Simulation summary

Within hybrid DFT (HSE06), the complex formed by a nitrogen-on-oxygen substitution and a scandium-on-hafnium substitution in monoclinic hafnium dioxide (charge +1, spin 1/2, on the O site with 3 Hf at a mean 2.08 Å, about C1 symmetry, nucleus: Sc with 6 O at 2.05 to 2.26 Å and 1 N at 2.13 Å, part of the defect, 2.13 Å from the atom with the most spin) (remark: transition-metal guests' couplings missed their lab check) is found to have an isotropic ⁴⁵Sc hyperfine coupling constant A_iso of -5.85 MHz and a (A_∥ − a_iso)/2 for the ⁴⁵Sc nucleus of 1.48 MHz.